Compound, Symmetry, System, Theory, DOS near EF (about ±0.4 eV) [states/eV per atom], Spin polarisation near the Fermi level [%], Cell spin magnetic moment [μB], Largest atomic spin magnetic moment [μB]
Fe₂Co₅Ni₅, C2/m, "neutral Fe_Ni (next to 5 Co, 3 Fe and 4 Ni), simulation box of 36 atoms", r2SCAN, 0.776, -65.33, 57.1, 3.047
MnAl, Pm3̄m, "Pt_Al, substituted fraction x = 1/16", r2SCAN, 0.522, -36.86, 53.88, 3.549